Computed values

Compound	Symmetry	System	Theory	Remark	Result
TaCo2Ga	Fm-3m	(110) surface, 8.3 Å film	HSE06	doubtful	magnetic moment 0.50 μB/atom
Y-Cu-Al compound Y2CuAl3	Cm, #8	(0 1 0) slab, slab thickness = 8.9 Å	HSE06	-	calculated band gap 0.00 eV
rubidium magnesium iodide (Rb2MgI4)	I4/mmm, #139	-	r2SCAN	-	electron effective mass 0.68 m_e
strontium rhodium palladium phosphide (SrRhPdP2)	I-4m2, #119	(1 0 0) slab, slab thickness = 8.3 Å	r2SCAN	-	mean distance to the nearest neighbour 2.484 Å; distance between the film's outermost nuclei 6.603 Å; shortest distance between two atoms 2.295 Å